Computed values

| crystal | symmetry | system | method | remark | result | observed |
|---|---|---|---|---|---|---|
| (0 0 1)-oriented PdNiSi$_{2}$ surface | P2$_{1}$/m, no. 11 | 5.9 Å film | r2SCAN | - | density of states within about 0.2 eV of the Fermi level 0.500 states/eV per atom | - |
| K2PbSiTe4 | C2/m | - | PET-MAD-S 1.6 (machine-learned potential) | - | bulk modulus 28 GPa | - |
| YScN2 | P4/mmm | - | PBE | - | lowest optical phonon at the zone centre (negative if imaginary) -135.2 cm⁻¹ | - |
| In$_{2}$Ga$_{2}$As$_{3}$Sb | P1, no. 1 | neutral missing As atom (site 3 of 3), 32-atom cell | PBE | - | calculated gap between filled and empty levels 0.000 eV | - |
| In$_{2}$GaAlO$_{6}$ | P$\bar{6}$m2, no. 187 | Cd at the In position, 1 in 6 | r2SCAN | - | net spin moment of the cell 1 μB; largest spin moment on one atom 0.098 μB | - |
| (11$\bar{2}$0)-oriented MgBe$_{2}$As$_{2}$ surface | P$\bar{3}$m1, no. 164 | 11.3 Å film | LDA | - | ionization energy 4.78 eV | - |
| nickel(IV) oxide (NiO$_{2}$) | I4/m, no. 87 | (1 1 0) surface plane, 6.7 Å film | PBEsol | - | mean distance to the nearest neighbour 1.835 Å; distance between the film's outermost nuclei 5.742 Å; shortest distance between two atoms 1.803 Å | - |
| (11$\bar{2}$0)-oriented PtNiAl$_{3}$ surface | P3m1, no. 156 | 6.2 Å film | PBE | - | surface energy 1.49 J/m2 | - |
| (1 0 0)-oriented CdHgS$_{2}$ surface | Pca2$_{1}$, no. 29 | 10.8 Å film | PBEsol | - | ionization energy 5.72 eV | - |
| GaAlNAs | R3m | (11-20) surface, 3.5 Å film | PET-OMat-S (machine-learned potential) | - | surface energy 0.13 J/m2 | - |
| sphalerite-type cadmium(II) selenide | - | - | PBE0 | - | calculated band gap 2.04 eV | band gap 1.7 eV (sphalerite, 300 K, direct) |
| cubic Laves phase TaCo$_{2}$ | - | Nb at the Ta position, 1 in 8 | PBE | doubtful | net spin moment of the cell 5.5 μB | - |
| beta-mercury(II) sulfide | F$\bar{4}$3m, no. 216 | - | PBEsol | - | lattice constant a 5.889 Å; density 7.566 g/cm³; mean distance to the nearest neighbour 2.550 Å; shortest distance between two atoms 2.550 Å | a = 5.815 Å (zincblende), density 7730 kg/m³ (β, 298 K) |
| (1 0 0)-oriented ZrTiSi$_{2}$ surface | Pmn2$_{1}$, no. 31 | 3.7 Å film | PET-OMat-S (machine-learned potential) | - | surface energy 1.85 J/m2 | - |
| rutile TiO2 | P42/mnm | (001) surface, 4.4 Å film | PBE | - | surface energy 1.88 J/m2 | TiO2 (rutile, P42/mnm): mean surface energy 2.2 J/m² (anhydrous surface) |
| PbCdSeTe | R3m | (11-20) surface, 4.4 Å film | PET-MAD-S 1.6 (machine-learned potential) | - | surface energy 0.16 J/m2 | - |